Simulation summary

| Crystal | Case | Theory | Remark | Initial-state O 1s binding energy relative to the average for oxygen in the defect-free film [eV] | Initial-state O 1s core-level binding energy shift relative to the same atom in the defect-free structure [eV] |
|---|---|---|---|---|---|
| amorphous InGaZnO4 of low density (4.75 g/cm³) | O atom (of a hydroxyl; neighbours Ga at 1.96 Å (which has 3 O), Ga at 2.17 Å (5 O), In at 2.22 Å (5 O); H at 1.002 Å; 1.0 Å from the defect) at an O vacancy holding two H (charge +2; as one H on metal and a hydroxyl; the missing O was bonded to 1 Ga and 2 Zn; nearest metals Ga at 1.8 Å, Zn at 2.5 Å, Zn at 2.8 Å, In at 3.1 Å and Ga at 3.7 Å) | r2SCAN | not checked against measurements; a learned potential made the glass; without the cell's charged background, about 0.2 eV higher per unit of positive charge; with the core hole its sign may differ | 1.61 | 1.47 |